{"compound": "CsRbNaIrCl6", "space_group": "F-43m", "method": "DFT-r2SCAN", "remark": "doubtful: the cell and its end members may not have kept one structure", "energy of mixing from Rb2NaIrCl6 and Cs2NaIrCl6 in the Fm-3m structure [meV/atom]": 1.323}